Calculated properties

| crystal | space group | method | G [GPa] | Young's modulus E [GPa] |
|---|---|---|---|---|
| TaVNi₄ | P4/mmm, No. 123 | r2SCAN meta-GGA | 75 | 203 |
| CsAgCuF₆ | C2/c, No. 15 | r2SCAN+rVV10 | 16 | 43 |
| ordered Sr₁.₅Ca₀.₅RuH₆ | P4̄m2, No. 115 | r2SCAN meta-GGA | 36 | 88 |
| Ra₂SiO₄ | C2/m, No. 12 | r2SCAN meta-GGA | 27 | 72 |